monoclinic Gd2Mn2O7 (C2/m, #12) / PBEsol / shortest distance from Gd to its first shell of neighbours 2.269 Å / longest distance from Gd to its first shell of neighbours 2.329 Å